DFT results

At the PET-OMAD-S (machine-learned potential) level, the Cu2InSeS2 (010) surface (Cc) (17.4 Å slab) shows a surface formation energy of 0.49 J m-2.

According to DFT-PBEsol, PtBiS (P213) has a mean atomic volume of 20.7 Å³ per atom.